DFT (PBEsol) gives the Cd2HgSe2Te (010) surface (Cm) (film thickness 11.0 Å) an ionization energy of 5.4 eV.

MACE-MPA-0 (machine-learned potential) predicts that LaAg8Zn4 (I4/mmm) has a bulk modulus of 76 GPa.

hybrid DFT (HSE06) predicts that the IrNi3B2 (110) surface (C2/m) (film thickness 10.1 Å) has a theoretical band gap of 0.0 eV.

hybrid DFT (HSE06) gives the (010) surface of Mn6Co5Ga (Cmmm) (6.0 Å film) a magnetic moment of 2.8 μB per atom.

vdW-DF3-opt2 predicts that Nb4Ru5Zn (P4/mmm) (remark: doubtful: it includes the strain energy of another functional's geometry) has a formation energy of -0.2 eV per atom.

HSEsol gives the (010) surface of BaScAuTe3 (P21/m) (13.0 Å film) an electron affinity of 3.4 eV.

DFT (PBEsol) gives the SrHOI (010) surface (Pnma) (film thickness 6.3 Å) a surface energy of 0.5 J/m².

PET-OMAD-S (machine-learned potential) predicts that the Sr2AgAl (010) surface (P21/m) (film thickness 4.7 Å) has a surface energy of 0.6 J/m².